α-cristobalite SiO2(101) slab bearing 4.9 single silanols (≡Si-OH) per square nanometer of surface, band of the O-H stretch of hydrogen-bonded OH bonded to Si (one mode per cell) at the reacting site after the step In-O-H* + HfCl4 → In-O-HfCl3* + HCl (earlier: InMe3 binds at O-H and loses Me as CH4, then H2O replaces the grafted group's Me with OH, releasing CH4 (twice)), 1.6 nm² cell; DFT (PBEsol) (remark: not checked against measurements; another conformer than in r2SCAN+rVV10; the product may have lower forms; rough, from few k-points); infrared intensity (per cell, summed over both in-plane directions): 2600 km/mol